First-principles data

| crystal | symmetry | theory | result |
|---|---|---|---|
| MgSO4 | I-4 | r²SCAN | mean Bader basin volume (Mg) 5.3 Å³; mean Bader basin volume (S) 3.4 Å³; mean Bader basin volume (O) 19.3 Å³ |
| intermetallic Mg3RuRh2Sn3 | P-62m | r²SCAN | field gradient Vzz (Mg) -0.68 ×10²¹ V/m²; field gradient's asymmetry (Mg) 0.63; quadrupole coupling size (Mg) 3.28 MHz; highest NQR line (Mg) 0.922 MHz; field gradient Vzz (Ru) 9.33 ×10²¹ V/m²; field gradient's asymmetry (Ru) 0.00 |